With DFT (LDA), we obtain for L12 AgCu3 (Pm-3m) a formation energy of 0.1 eV atom⁻¹.

Calculations on hexagonal Au3In3Pd2 (P-62m) with DFT-PBEsol yield a formation energy of -0.3 eV atom⁻¹.

Calculations on trigonal Se7TeVW3 (P3m1) with rVV10 yield a formation energy of -0.4 eV atom⁻¹.

Calculations on KZn2I5 (C2) with hybrid DFT (HSE06) yield a formation energy of -1.0 eV atom⁻¹.

With optB88-vdW, we obtain for tetragonal Ag2Ni5Sn (I4/mmm) (remark: doubtful: it includes the strain energy of another functional's geometry) a formation energy of 0.0 eV atom⁻¹.

With DFT (r2SCAN), we obtain for tetragonal Al4Ga2HgLa (P4/mmm) a formation energy of -0.3 eV atom⁻¹.

Calculations on cubic CdIr7 (Fm-3m) with DFT-PBEsol yield a formation energy of 0.1 eV atom⁻¹.

Calculations on hexagonal S4SnTa (P-6m2) with DFT (LDA) (remark: doubtful: it includes the strain energy of another functional's geometry) yield a formation energy of -0.7 eV atom⁻¹.

With RPA@PBEsol, we obtain for tetragonal AlCoV (I4mm) (remark: doubtful: it includes the strain energy of another functional's geometry) a formation energy of -0.3 eV atom⁻¹.

Calculations on orthorhombic MoPd (Pmma) with DFT (r2SCAN) yield a formation energy of 0.0 eV atom⁻¹.

Calculations on trigonal Cl6CuMnRb2 (P-3m1) with mBEEF (remark: doubtful: it includes the strain energy of another functional's geometry) yield a formation energy of -1.6 eV atom⁻¹.

Calculations on hexagonal IrMoSi (P-62m) with MS2 (remark: doubtful: it includes the strain energy of another functional's geometry) yield a formation energy of -0.4 eV atom⁻¹.

Calculations on tetragonal Al2LaPd2 (P4/nmm) with DFT-PBEsol yield a formation energy of -0.9 eV atom⁻¹.

With DFT (r2SCAN), we obtain for monoclinic CGeSi2 (C2/m) (remark: doubtful: a label or description may not fit the structure that was computed) a formation energy of 1.1 eV atom⁻¹.

Calculations on orthorhombic InO7Pb2Y (Imma) with DFT-PBEsol yield a formation energy of -1.6 eV atom⁻¹.

Calculations on tetragonal LaO4W (I4_1/a) with optPBE-vdW (remark: doubtful: it includes the strain energy of another functional's geometry) yield a formation energy of -2.9 eV atom⁻¹.